MgZn2Se3 in Imm2, +4.5% uniaxial strain along [001] by GLLB-SC => hole conductivity effective mass (directional harmonic mean) 0.384 m0
KRbMn2F6 in Fm-3m, +2.25% biaxial strain in the (001) plane, other dimensions held by DFT (PBEsol) => computed band gap 2.62 eV